Simulation summary

We ran r2SCAN+rVV10//rev-vdW-DF2 on Si2H6 on the Co/Si-terminated (100) surface of CoSi at an initial CO coverage of 3.4 nm⁻² (1.17 nm² of surface per periodic cell) (remark: the same calculation in rev-vdW-DF2 missed its lab check on clean surfaces; it may split as it lands; the slab's lower magnetic state isn't used) and found that its adsorption energy (negative values indicate binding) is -2.60 eV.
When the reaction Ni(acac)2* → Ni(CH3C(O)CC(CH3)O)(acac)* + H* on Al/Ni-terminated NiAl(110) precovered with 3.0 C2H5 per nm² (1.64 nm² cell, acac: acetylacetonate) is calculated with harmonic transition-state theory on RPBE//rev-vdW-DF2 (remark: any barrier to entering the layer is left out; may be too fast, as any rise to the separated fragments isn't counted), the log₁₀ of the reaction probability per gas-surface collision at 300 °C, without blocking by the layer is -31.1.
When the aqueous cleavage of the Si-O bond of Si(CH2Cl)(CH3)2-OSiH3 (a cluster model of a silylated oxide or low-k film) by HF2⁻ (3 further explicit waters, etchant at 1 mol/L, associative path) is calculated with ωB97M-V/SMD//B3LYP-D4 (remark: this method missed its lab check), the free energy of the pre-reaction complex with respect to the isolated reactants at 25 °C is 30.3 kJ/mol, the ΔG_TS1 vs. isolated reactants (Si–F bond making plus 2 H transfers, T = 25 °C) is 75.4 kJ/mol, the Gibbs free energy of the intermediate (adduct) relative to the separated reactants at 25 °C is 69.9 kJ/mol and the product-complex free energy at 25 °C, referenced to the free reactants is 30.4 kJ/mol.
When the reaction Ru(CH2CHCHCH2)(PhEt)* → Ru(CH2CHCHCH)(PhEt)* + H* on Ru(0001) precovered with 7.5 CO per nm² (1.59 nm² cell, PhEt: ethylbenzene) is calculated with harmonic transition-state theory on RPBE//rev-vdW-DF2 (remark: an adsorbate's ring lies on the surface, and has nearly left its metal; an adsorbed state may be short-lived; may be too fast, as any rise to the separated fragments isn't counted; the reactant is unbound in this method, so this means little), the base-10 logarithm of the forward reaction rate constant in s⁻¹ at 200 °C is 11.7, the base-10 logarithm of the forward reaction rate constant in s⁻¹ at 300 °C is 12.1 and the base-10 logarithm of the forward reaction rate constant in s⁻¹ at 400 °C is 12.4.
We ran r2SCAN on HSE06 geometries on Ir on Al's site in alpha-Al2O3 [R-3c] (charge -1, spin 1/2, about C1 symmetry, nucleus: Al with 6 O at 1.82 to 2.03 Å, 2.75 Å from the atom with the most spin) (remark: the isotropic part lacks core polarization) and found that its isotropic hyperfine parameter a for ²⁷Al is -5.57 MHz and its ²⁷Al dipolar hyperfine coupling b (A∥ = a_iso + 2b) is 0.77 MHz.
When the recoil ejection of SO from the surface of monolayer of MoS2, then modified (S replaced by 2 O: 2.9 per nm²) (kick along the outward normal to the group SO as a whole, which has 2 S-O bonds to the surface and whose S lies 0.87 Å below the highest atom, 1.40 nm² cell at 0 K, one trajectory after a recoil of 2.449 eV) is calculated with r2SCAN molecular dynamics (remark: may be off, as the trajectory didn't conserve energy well), the potential energy change at 19.81 fs is 0.71 eV, the potential energy change at 40.81 fs is 1.11 eV, the potential energy change at 67.81 fs is 1.43 eV, the potential energy change at 103.81 fs is 1.68 eV, the potential energy change at 163.81 fs is 1.75 eV and the potential energy change at 394.8 fs is 2.16 eV.
When BAs (F-43m) with a substitutional germanium concentration of 1.1×10²¹ cm⁻³ (3.12% of the arsenic sublattice) (neutral dopants in a periodic supercell, undoped r2SCAN lattice parameters, without SOC) is calculated with HSE06 on r2SCAN geometries (remark: this method missed its lab check), the calculated energy gap change of the dopant-free host with an equal number of holes in a homogeneous neutralizing background is -0.014 eV, the hole effective mass from the plasma frequency (undoped host in jellium, same p) is 0.350 m_0 and the bare plasma frequency ωp of the pristine host at equal hole density in a uniform neutralising background is 2.12 eV.
We ran r²SCAN on a Zn atom (bonded to 4 O; 2.82 Å from the defect) at interstitial H (charge -1; as H on metal; nearest metals Zn at 1.7 Å, In at 2.0 Å, Zn at 2.8 Å, In at 3.3 Å and Zn at 3.4 Å) in non-crystalline In–Ga–Zn oxide with [In]:[Ga]:[Zn] = 1:1:4 (remark: not checked against measurements; a learned potential made the glass; usually not the lowest form at this charge; without the cell's charged background, about 0.2 eV higher per unit of positive charge; with the core hole its sign may differ) and found that its ΔEB(Zn 1s, initial state) with respect to the pristine-film Zn average is -0.39 eV and its initial-state Zn 1s core-level shift (CLS) from the same atom's binding energy in the pristine structure is -0.03 eV.
When B on Si's site next to P on Si's site in HfSiO4 [I41/amd] (in its lowest form at each charge) is calculated with DD-r2SCAN (remark: not checked against measurements), the lowest principal elastic dipole moment at charge 0 (positive sign: defect expands the lattice) is -21.1 eV, the intermediate eigenvalue of the elastic dipole tensor in charge state 0 (positive for lattice expansion) is -11.1 eV and the maximum eigenvalue of the elastic dipole tensor Pij for q = 0 (positive = expansive) is -10.8 eV.
We ran rev-vdW-DF2 on one substitutional Pd at a first-layer Si site on Ru/Si-terminated RuSi(110) with the CsCl structure (remark: this method missed its lab check on pure metals) and found that its substitution energy of Pd for Si relative to bulk Pd and bulk Si is 1.41 eV and its segregation energy E_seg with respect to the same type of site at a depth of 4.2 Å (negative if this site is favoured) is -0.84 eV.
We ran r2SCAN+rVV10 on the band of the Si-H stretch of SiH bonded to three Si (2 modes per cell) beside the reacting site before the step SiH3Cl(g) → SiH3* + Cl* (at two bonded surface atoms (bare Si and bare Si)) on otherwise hydrogen-terminated Si(110) surface (cell covering 1.3 square nanometres) and found that its average length of the stretching bonds is 1.495 angstrom and its Cartesian interatomic force constant along the bond is 15.8 eV/Å².
When an O atom (bonded to 4 In; 2.81 Å from the defect) at interstitial H (charge -1; as a hydroxyl; nearest metals Zn at 2.4 Å, In at 2.6 Å, In at 2.7 Å, Zn at 2.8 Å and In at 2.9 Å) in amorphous InZnO_x (In/Zn = 2/1) is calculated with r²SCAN (remark: such values missed their lab check; a learned potential made the glass; it may ionize in a larger cell; metals trap two of the electrons, and in HSE06 such forms are almost never as stable as charge +1; includes a lasting rearrangement of the glass), the nuclear quadrupole coupling constant C_Q of ¹⁷O is -0.87 MHz and the asymmetry parameter η of the electric field gradient tensor is 0.23.